First-principles data

Calculations on AlH(CH3)2 on the mixed aluminum/nickel-terminated NiAl (110) surface with optB88-vdW//rev-vdW-DF2 (remark: the same calculation in rev-vdW-DF2 missed its lab check on binding energies) yield an adsorption free energy in the harmonic approximation at 200 °C and 10 Pa of -0.44 eV, an adsorption free energy in the harmonic approximation at 300 °C and 10 Pa of -0.19 eV and an adsorption free energy in the harmonic approximation at 400 °C and 10 Pa of 0.07 eV.
Calculations on an O atom (bonded to 2 In and 1 Ga; 2.98 Å from the defect) at an O vacancy holding one H (charge -1; as H on metal; the missing O was bonded to 2 In and 1 Ga; nearest metals Ga at 2.1 Å, Ga at 2.3 Å, In at 2.6 Å, In at 2.8 Å and In at 3.5 Å) in amorphous form of InGaZnO4 with DFT (r2SCAN) (remark: such values missed their lab check; a learned potential made the glass; it may ionize in a larger cell; metals trap two of the electrons, and in HSE06 such forms are almost never as stable as charge +1) yield a C_Q(¹⁷O) of 5.09 MHz and an electric-field-gradient (EFG) asymmetry η of 0.49.